Simulation summary

Formula & Space group & Theory & Remark & Alloy formation enthalpy from the C2/m parent compounds Ca₅MgS₆ and Ca₅MgTe₆ [meV per atom] \\
\hline
MgCa₅Te₄S₂ & C2/m & SG4 & doubtful: it includes the strain energy of another functional's geometry & 49.43 \\
MgCa₅Te₅S & Cm & DFT-HSE06 & doubtful: it includes the strain energy of another functional's geometry & 31.70 \\